Calculated properties

crystal	space group	system	functional	remark	top zone-centre optical mode [cm⁻¹]
WMoIrCo	#47	(001) biaxial strain, ε = +1.2%	r2SCAN	without LO-TO splitting	216
InGa3AsSb3	#8	-	r2SCAN	without LO-TO splitting	176